DFT results

- a free-standing (010) film of 6 cation layers cut from monoclinic (P21/c) ZrO2, 2×1 cell, bare: HSE06 on r2SCAN+rVV10 geometries (remark: not checked against measurements; the k-mesh can miss a band edge) ionisation potential averaged over the two faces 8.93 eV, mean electron affinity of the two faces 3.80 eV, calculated band-gap energy (counting any surface states) 5.1 eV
- slab model of the monoclinic HfO₂ (111) surface (P21/c, free-standing, 5 cation layers), with 3 adsorbed HCl per face in a 49 Å² surface unit cell: one-shot HSE06 on r2SCAN+rVV10 orbitals and geometries (remark: not checked against measurements; sensitive to the arrangement of H; the k-mesh can miss a band edge) ionisation energy on the higher-vacuum-level side 8.21 eV, ionization energy (IE) on the side with the lower vacuum energy 8.15 eV, electron affinity χ on the side with the higher vacuum level 3.05 eV, EEA on the low-vacuum-level side of the slab 2.99 eV, calculated band-gap energy (counting any surface states) 5.2 eV
- slab model of the monoclinic Hf₀.₅Zr₀.₅O₂ (1̄11) surface (P21/c, free-standing, 5 cation layers), Hf and Zr alternating plane by plane, 4 surface O swapped one-for-one for NH on each side of a cell of area 44 Å²: one-shot HSE06 on r2SCAN+rVV10 orbitals and geometries (remark: this method missed its lab check; sensitive to the arrangement of H; the k-mesh can miss a band edge) ionisation energy from the bulk band edge (face with the higher vacuum level) 6.14 eV, bulk-referenced ionization potential on the side with the lower vacuum level 5.71 eV